At the r²SCAN+SOC level, AlAu2(110) surface (Fm-3m, no. 225) (thickness t = 8.5 Å) shows a DOS near EF (about ±0.2 eV) of 0.328 states/eV per atom.